Computed values

SiHCl2 adsorbed on Co/Si-terminated CoSi(100) precovered with 0.6 iPr-dad per nm², 1.56 nm² cell, iPr-dad: 1,4-diisopropyl-1,4-diazabutadiene
functional: rev-vdW-DF2
d(Si_ads–Co_surf), shortest: 2.23 Å
minimum Si-Si bond length between adsorbate and surface: 2.63 Å
d(H_ads–Co_surf), shortest: 1.57 Å
d(Cl_ads–Co_surf), shortest: 2.48 Å
maximum Cl-Si bond length within the adsorbate: 2.23 Å
intra-adsorbate Si–H bond length: 1.82 Å

SiH3 adsorbed on Si-terminated CoSi2(111) precovered with 2.7 Me-amd per nm², 1.49 nm² cell, Me-amd: N,N'-dimethylacetamidinate
functional: rev-vdW-DF2
remark: the layer has a lower arrangement that the search missed
d(Si_ads–Co_surf), shortest: 2.31 Å
minimum Si-Si bond length between adsorbate and surface: 2.87 Å
maximum Si-H bond length within the adsorbate: 1.52 Å